GaAl₅B₂N₈ (space group P3m1, #156) by DFT-LDA (remark: doubtful: it includes the strain energy of another functional's geometry) => formation energy -1.27 eV/atom
V₂SnO₆ (space group P3̄1m, #162), collinear AFM, moments changing sign from one (112̄0) plane to the next by LAK => density of states within about 0.4 eV of the Fermi level 0.343 states/eV per atom, largest spin moment on one atom 0.752 μB
ZrGaAl₂ (space group P4/mmm, #123) by vdW-DF2 => density of states within about 0.2 eV of the Fermi level 0.506 states/eV per atom, mean Fermi velocity 6.546 10⁵ m/s, shear modulus (Hill average) 36.89 GPa, Young's modulus (Hill average) 95.96 GPa, elastic constant C11 131.7 GPa, elastic constant C12 59.99 GPa
PbSn2ZnS4 (space group P2/m) by PET-OMAD-S (machine-learned potential) (remark: without LO-TO splitting) => highest zone-center phonon 247 cm-1
TiAu₄ (space group I4/m, #87), -1.5% [110] uniaxial strain by HSE12 => density of states within about 0.2 eV of the Fermi level 0.297 states/eV per atom, energy relative to the unstrained cell 1.093 meV/atom, uniaxial stress, positive in tension -0.961 GPa
MnAgIn₂Te₄ (space group I4̄2m, #121), (001)-plane biaxial strain: -1.5% by DFT (PBEsol) => lattice constant a 6.389 Å, lattice constant c 12.81 Å, density 5.734 g/cm³, mean distance to the nearest neighbour 2.698 Å, shortest distance from In to its first shell of neighbours 2.860 Å, longest distance from In to its first shell of neighbours 2.860 Å
GdYAs₂ (space group R3̄m, #166) by PET-OMat-S (machine-learned potential) => volume 25.2 Å³/atom
Cu₃Ni₃Sn₂ (space group Pm, #6) by r²SCAN-L => density of states within about 0.2 eV of the Fermi level 0.484 states/eV per atom
WMo₃Se₈ (space group P6̄m2, #187), (0001)-plane biaxial strain: -1% by HSE06+D3 => electron effective mass 0.48 m_e
PbRuO₃ (space group P2₁/m, #11), at 6 GPa by rVV10 (remark: doubtful: the gap is so narrow that the bands may be inverted) => hole mass (harmonic mean over directions) 0.423 m_e
BaSc₄O₇ (space group Pmn2₁, #31), at the lattice parameters of BaGa₄O₇ by SG4 => median energy of the optical transitions 7.741 eV
LaCuIn (space group P6₃/mmc, #194) by PET-MAD-S 1.6 (machine-learned potential) (remark: doubtful: the cell's symmetry or starting geometry may have kept it from a lower structure) => formation energy -0.43 eV/atom
NaCdCl3 (space group R-3) by hybrid DFT (HSE06) (remark: doubtful) => hole mass (harmonic mean over directions) 2.014 m_e
MnAg₂Ga (space group P4/mmm, #123) by PET-OMat-S (machine-learned potential) => shear modulus (Hill average) 24.76 GPa, Young's modulus (Hill average) 67.64 GPa, elastic constant C11 99.44 GPa, elastic constant C12 84.67 GPa, elastic constant C13 68.93 GPa, elastic constant C33 113.3 GPa
InGa₂ (space group I4/mmm, #139) by LDA (VWN) (remark: doubtful) => density of states within about 0.2 eV of the Fermi level 0.365 states/eV per atom, mean Fermi velocity 12.55 10⁵ m/s
arsenic monoselenide (space group P2₁/c, #14), +1% [010] uniaxial strain by SCAN0 => calculated band gap 2.61 eV [experiment: unstrained AsSe (amorphous): optical gap = 1.55 eV (298 K, glass; edge at 15% transmission, 0.178 cm thick (absorption about 8 cm-1), optical transmission)]